According to HSE06 hybrid DFT, a substitutional Gd impurity at the In site (Gd_In) in ZnInGaO4 (space group No. 160) (remark: this charge state isn't settled) has a nearest-neighbour Gd–O distance, charge state 0 of 2.28 Å and an off-center displacement of Gd (charge state 0) of 0.17 Å.